DFT results

[PBE0] LuBrF2 (space group P-3m1): energy of formation = -3.4 eV/atom
[r²SCAN+rVV10] Sr3Cu2O4I2 (space group I4/mmm): energy of formation = -2.0 eV/atom
[DFT (PBE)] KYSn (space group No. 62): energy of formation = -0.4 eV/atom
[DFT (r2SCAN)] TlICl4 (space group Imma): energy of formation = -0.6 eV/atom
[DFT (r2SCAN)] Nb2FeSi2 (space group No. 12): energy of formation = -0.6 eV/atom
[r²SCAN+rVV10] YCoSn (space group No. 189): energy of formation = -0.5 eV/atom
[DFT (PBE)] CuS2 (copper disulfide) (space group No. 4): energy of formation = 0.0 eV/atom
[DFT (r2SCAN)] KWF7 (space group No. 63): energy of formation = -3.0 eV/atom